Calculated properties

Compound & Space group & Functional & Result \\
\hline
Y3MgIn4Te8 & R-3m & r2SCAN+rVV10 & unscreened plasma energy of the conduction electrons 1.78 eV; minimum unscreened ħω_p over polarizations 1.73 eV; lowest plasmon energy 14.58 eV; absorptance averaged over the solar spectrum in the opaque limit 67 %; daylight transmittance of a 10 nm film 43 %; hyperbolic spectral bandwidth Δ(ħω) 0.00 eV \\
orthorhombic LiBaSmS3 & Pnma, No. 62 & r²SCAN & m*_DOS (electrons) 0.53 m0; Nc at 300 K 9.7e+18 cm^-3; ΔE to next CB 0.50 eV; hole mass 1.2 m0; DOS effective mass m*_DOS (holes) 1.6 m0; valence-band effective DOS at 300 K 5.3e+19 cm^-3 \\
orthorhombic Sr2HgF6 & Immm, No. 71 & r²SCAN & avg. Bader charge (Sr) 1.72 e; avg. Bader charge (Hg) 1.37 e; avg. Bader charge (F) -0.80 e \\
Hf2TiZnN & P4/mmm & r²SCAN & 5d-projected local density of states at the Fermi level per eV per hafnium atom 0.67; 3d-projected local density of states at the Fermi level per eV per titanium atom 0.73; 3d-projected local density of states at the Fermi level per eV per zinc atom 0.023; 2p-projected local density of states at the Fermi level per eV per nitrogen atom 0.056 \\
hexagonal LaNi2Al9 & P6/mmm, No. 191 & r²SCAN & number of electrons in occupied 5d states per La atom 2.2; mean energy of the filled lanthanum 5d states measured from the Fermi level -2.30 eV; number of electrons in occupied 4f states per La atom 0.2; mean energy of the filled lanthanum 4f states measured from the Fermi level -1.42 eV; number of electrons in occupied 3d states per Ni atom 8.9; mean energy of the filled nickel 3d states measured from the Fermi level -3.37 eV \\
monoclinic La6GeP2Te3 & C2/m, No. 12 & r2SCAN+rVV10 & small-sphere absorption in water over the 400–700 nm range 10 μm²/μm³; small-sphere absorption in water over the 700–1350 nm range 9.8 μm²/μm³ \\
orthorhombic Ca3InAs3 & Pnma, No. 62 & r2SCAN+rVV10 & Bader volume averaged over Ca sites 14.6 Å3; Bader volume averaged over In sites 21.7 Å3; Bader volume averaged over As sites 37.8 Å3 \\
orthorhombic C2O2N2Br2 & P212121, No. 19 & r2SCAN+rVV10 shifted to the HSE06 gap & RI (long-wavelength limit) 1.81; high-frequency dielectric constant 3.26; refractive index at 589 nm 1.86; long-wavelength birefringence 0.347; birefringence (λ = 589 nm) 0.396; Abbe's number 21 \\
orthorhombic Cu2AlF6 & Pnnm, No. 58 & r2SCAN+U & number of electrons in occupied 3d states per Cu atom 9.5; centre of gravity of the occupied Cu 3d states with respect to the top of the valence band -2.80 eV; number of electrons in occupied 3p states per Al atom 0.5; centre of gravity of the occupied Al 3p states with respect to the top of the valence band -7.29 eV; number of electrons in occupied 2p states per F atom 5.7; centre of gravity of the occupied F 2p states with respect to the top of the valence band -6.05 eV \\
monoclinic Na2CrNpO6 & P21/c, No. 14 & r²SCAN & ΔHf -2.47 eV per atom \\
UIrSi3 & I4mm & r²SCAN & minimum iridium–silicon bond distance d_min 2.35 Å; minimum uranium–silicon bond distance d_min 3.07 Å \\
Ni5Pt6Sn & Immm & r²SCAN & DOS at EF with SOC 0.94 per eV per atom \\